First-principles data

beta-Si3N4, titanium at the silicon position, charge -2, spin 1, about Cs symmetry, nucleus: Si with 4 N at 1.67 to 1.76 Å, 3.32 Å from the atom with the most spin, mean of 2 alike; DD-PBE0 on HSE06 geometries; Voronoi spin population of the atom 0.006 electrons
Si-I, tellurium-vacancy complex, charge +1, spin 1/2, about Cs symmetry, nucleus: Si with 4 Si at 2.36 Å, 3.81 Å from the atom with the most spin; PBEsol on HSE06 geometries; Voronoi spin population of the atom 0.034 electrons
4H-SiC in P63mc, interstitial Ni, 4H polytype, charge +2, spin 1, about C3v symmetry, nucleus: C with 4 Si at 1.91 to 1.95 Å and 1 Ni at 2.26 Å, 2.26 Å from the atom with the most spin, mean of 3 alike; r²SCAN on HSE06 geometries; Voronoi spin population of the atom 0.094 electrons
ferroelectric orthorhombic HfO2, carbon at the oxygen position, charge +3, spin 1/2, on the O site with 4 Hf at a mean 2.18 Å, about C1 symmetry, nucleus: Hf with 6 O at 2.05 to 2.18 Å and 1 C at 2.35 Å, 2.35 Å from the atom with the most spin; HSE06 (remark: the electron may be partly the host's own); Voronoi spin population of the atom 0.056 electrons; p-projected spin magnetization within the atom's PAW sphere 0.002 electrons; d-projected spin magnetization within the atom's PAW sphere 0.050 electrons
low quartz (SiO2), defect pair of aluminum at the silicon position and germanium at the silicon position, charge 0, spin 1/2, about C1 symmetry, nucleus: Si with 4 O at 1.59 to 1.62 Å, 3.5 Å from the atom with the most spin; HSE06 (remark: HSE06, which gave the structure, may spread the hole too far); Voronoi spin population of the atom -0.001 electrons; p-projected spin magnetization within the atom's PAW sphere -0.001 electrons